Crystal, Symmetry, Case, Functional, Cell volume per atom [A^3/atom]
Co3Pd, "R-3m, rhombohedral", -0.75% isotropic strain within the (0001) plane, MEAM (force field), 12.0
HfSr4O6, "R-3c, rhombohedral", -, PBE, 16.1
Ti2ZrHfO8, "C222, orthorhombic", +2% isotropic strain within the (100) plane, PBE, 13.2
BiSbSTe2, "R3m, rhombohedral", -, PET-OMat-S+D3(BJ) (machine-learned potential), 29.9